{"compound": "Ga3Ta2", "space_group": "P4/m", "system": "(100) facet, slab thickness = 9.5 Å", "method": "DFT-PBEsol", "surface energy γ [J/m2]": 1.8}
{"compound": "AlY2InN4", "space_group": "P3m1", "system": "(11-20) facet, slab thickness = 7.2 Å", "method": "DFT-PBEsol", "surface energy γ [J/m2]": 1.1}
{"compound": "NiPdGe2", "space_group": "P21/m", "system": "(010) facet, slab thickness = 7.0 Å", "method": "DFT-PBEsol", "remark": "doubtful", "N(E) within ~0.2 eV of E_F [states/eV per atom]": 0.421}
{"compound": "In6Se5S", "space_group": "Cm", "system": "freestanding sheet, 1 monolayer", "method": "DFT (LDA)", "remark": "doubtful: it includes the strain energy of another functional's geometry", "heat of formation [eV/atom]": -0.5}
{"compound": "Cs2Mg2Br3I3", "space_group": "P-6m2", "method": "DFT-PBEsol", "calculated electronic band gap [eV]": 3.5}
{"compound": "BiSbS3", "space_group": "Cm", "method": "r2SCAN+D3(BJ)", "average spacing between neighboring layers [Å]": 9.225}
{"compound": "HfSe2", "space_group": "P21/c", "method": "DFT-r2SCAN", "remark": "doubtful: it includes the strain energy of another functional's geometry", "heat of formation [eV/atom]": -1.4}
{"compound": "ZrO2", "space_group": "P42/nmc", "system": "(100) surface, 5.4 Å film", "method": "DFT-PBE", "IP [eV]": 4.9}
{"compound": "VTaS4", "space_group": "Cmmm", "method": "DFT-PBEsol", "N(E) within ~0.4 eV of E_F [states/eV per atom]": 0.634, "spin polarization near the Fermi level [%]": 14.25, "maximum atom-resolved spin moment [Bohr magnetons]": 0.400}
{"compound": "TaSi3C4", "space_group": "P3m1", "system": "(11-20) surface, 7.8 Å film", "method": "DFT-r2SCAN", "calculated electronic band gap [eV]": 0.0}
{"compound": "Na3Cl2I", "space_group": "P-3m1", "method": "vdW-DF2", "directionally averaged hole effective mass (harmonic mean) [m₀]": 0.799}
{"compound": "B2 CoHf", "space_group": "Pm-3m", "system": "(110) facet, slab thickness = 6.7 Å", "method": "DFT-PBE", "total magnetic moment per atom [Bohr magnetons per atom]": 0.0}
{"compound": "H2CdO2", "space_group": "P-3m1", "system": "freestanding sheet, 2 layers thick", "method": "PBEsol+D3(BJ)", "IP [eV]": 4.2}
{"compound": "Pb3Sn2S5", "space_group": "C2/m", "system": "(010) surface, 11.7 Å film", "method": "DFT-PBEsol", "IP [eV]": 4.3}
{"compound": "MoC", "system": "(10-10) film, about 8 Å thick", "method": "DFT-PBEsol", "N(E) within ~0.2 eV of E_F [states/eV per atom]": 0.395}
{"compound": "HfTiO4", "space_group": "P2/c", "system": "(001) surface, 7.6 Å film", "method": "DFT-PBEsol", "average nearest-neighbor distance ⟨d_NN⟩ [Å]": 1.939, "height difference between the highest and lowest nuclei in the film [Å]": 5.976, "shortest nearest-neighbor distance [Å]": 1.884}